When TaTi3C4 (space group P-43m) is calculated with PET-OMat-S (machine-learned potential) (remark: without LO-TO splitting), the highest zone-center phonon is 746 cm-1. When CuInCl4 (space group P2/m) is calculated with PBE+D3(BJ), the density is 3.860 g/cm³, the mean distance to the nearest neighbour is 2.530 Å, the lattice constant a is 5.791 Å, the lattice constant b is 3.719 Å, the lattice constant c is 6.399 Å and the β of the conventional cell is 91.66 °. We ran DFT-PBEsol on Pd2In2Bi (space group P3m1) (using the Ni2In2Bi cell parameters) and found that its density of states within about 0.2 eV of the Fermi level is 0.360 states/eV per atom. When CoNi3Si8 (space group R-3m) (+1% strain applied along the [100] axis) is calculated with DFT (LDA), the mean transverse strain is -0.331 %. When NiAs-type chromium antimonide (space group P63/mmc) (spins antiparallel between neighbouring (0001) planes) is calculated with SCAN (remark: doubtful), the density of states within about 0.4 eV of the Fermi level is 0.285 states/eV per atom. We ran DFT-PBEsol on Co2SiGe (space group Pmc21) (+1.6% uniaxial strain along [100], other dimensions held) and found that its density of states within about 0.2 eV of the Fermi level is 0.714 states/eV per atom. When a free-standing 2D crystal of gallium selenide (using the GaTe cell parameters) is calculated with DFT-PBE, the electron affinity is 5.3 eV. When fluorite-type SiO2 (space group Fm-3m) is calculated with DFT-PBEsol, the formation energy is -1.8 eV/atom. When SiO2 (alpha, P3121) is measured, the formation enthalpy is -910.94 kJ/mol (298 K). When Ba3ZrHf2O9 (space group P4/mmm) (-1.5% uniaxial strain along [001]) is calculated with DFT (LDA) (remark: doubtful), the hole mass (harmonic mean over directions) is 1.196 m_e. When ordered Mg0.125Cd0.875O (space group R3m) is calculated with DFT-PBE, the density is 5.984 g/cm³, the mean distance to the nearest neighbour is 2.176 Å, the lattice constant a is 3.569 Å, the lattice constant c is 70.87 Å and the mean distance from the Cd site to its 4 nearest neighbours is 2.213 Å. When Ni3Sn2Bi2 (space group C2/m) is calculated with DFT (LDA), the density of states within about 0.2 eV of the Fermi level is 0.456 states/eV per atom. We ran DFT-PBE on FePtPdNi (space group Cmmm) ((001) in-plane biaxial strain of +1.5%, no out-of-plane cell relaxation) and found that its density of states within about 0.2 eV of the Fermi level is 1.027 states/eV per atom, its spin polarisation near the Fermi level is -52.12 %, its largest spin moment on one atom is 3.068 μB, its energy relative to the unstrained cell is 7.749 meV/atom and its mean in-plane stress, positive in tension is 6.060 GPa. When Zn7S4Se3 (space group R3m) (R3m-ordered, unlike-pair fraction 29%) is calculated with PET-MAD-S 1.6 (machine-learned potential), the shear modulus (Hill average) is 32.35 GPa, the Young's modulus (Hill average) is 83.83 GPa, the elastic constant C11 is 119.2 GPa, the elastic constant C12 is 46.34 GPa, the elastic constant C13 is 39.14 GPa and the elastic constant C33 is 128.0 GPa. We ran DFT-PBEsol on Hf3Ti5Si8 (space group Pmm2) and found that its formation energy is -0.6 eV/atom. We ran DFT (LDA) on CsCl-type lithium auride (space group Pm-3m) (remark: doubtful) and found that its mean Fermi velocity is 11.53 10⁵ m/s. When BaSrZr2O6 (space group Amm2) is calculated with DFT-PBEsol, the calculated smallest direct gap is 3.507 eV. We ran DFT-PBE on CoGa3 (space group P42/mnm) (+1% strain applied along the [100] axis) and found that its lattice constant c is 6.462 Å, its density is 6.943 g/cm³, its mean distance to the nearest neighbour is 2.383 Å, its shortest distance from Ga to its first shell of neighbours is 2.377 Å, its longest distance from Ga to its first shell of neighbours is 2.916 Å and its mean transverse strain is -0.268 %. Measurements on unstrained CoGa3 (tetragonal, P42/mnm) find a = 6.23, c = 6.431 Å. We ran MS2 on rock-salt TaC (space group Fm-3m) and found that its density of states within about 0.2 eV of the Fermi level is 0.303 states/eV per atom and its mean Fermi velocity is 9.838 10⁵ m/s. When Sn2SSe (space group R-3m) is calculated with DFT-PBEsol, the density is 5.788 g/cm³, the mean distance to the nearest neighbour is 2.904 Å, the lattice constant a is 4.138 Å, the lattice constant c is 20.23 Å and the mean distance from the Sn site to its 6 nearest neighbours is 2.924 Å. When hcp Li (space group P63/mmc) (+2% uniaxial strain along [11-20]) is calculated with MEAM (force field), the energy relative to the unstrained cell is 0.313 meV/atom and the uniaxial stress, positive in tension is 0.222 GPa. We ran PET-OMat-S (machine-learned potential) on SrCu2O2 (space group I41/amd) (+2% biaxial strain parallel to (110)) and found that its volume is 15 Å³/atom. When ordered Hf0.5Ti0.5Te2 (space group Cmmm) is calculated with DFT-PBEsol, the volume is 29 Å³/atom. When NbSi2C3 (space group P3m1) is calculated with DFT-r2SCAN, the volume is 12 Å³/atom. When Sr11Gd3In3As12 (space group R3) is calculated with PBE+U, the magnetic moment is 0.2 μB/atom. When PbSi3CGe3 (space group Pmm2) (-1% biaxial strain parallel to (100)) is calculated with PET-OMAD-S (machine-learned potential), the energy relative to the unstrained cell is 1.270 meV/atom and the mean in-plane stress, positive in tension is -1.047 GPa. We ran DFT (LDA) on Sn3P4 (space group P63/m) and found that its formation energy is 0.3 eV/atom. When Hf2ZrGeO8 (space group P-4m2) (at 1.5 gigapascals) is calculated with GLLB-SC, the calculated band gap is 2.6 eV. We ran optB86b-vdW on a free-standing 2D crystal of HfPtS2Te2 (ΔL/L0 = +3% along the in-plane direction orthogonal to a shortest lattice vector, other dimensions clamped) (remark: doubtful) and found that its density of states within about 0.2 eV of the Fermi level is 0.215 states/eV per atom. When HfSi5N8 (space group Pm) is calculated with DFT-PBE, the electron effective mass is 0.96 m_e. We ran DFT-PBE on Sr2ZrTiO6 (space group P4mm) and found that its calculated band gap is 1.9 eV. We ran DFT-PBE on ordered Sc0.5Ga0.5N (space group I41/amd) (remark: doubtful: it includes the strain energy of another functional's geometry) and found that its energy relative to the R-3m structure is 20.21 meV/atom. We ran DFT-PBEsol on ordered Ru2Ge0.5Si0.5 (space group P-6m2) and found that its formation energy is 0.0 eV/atom.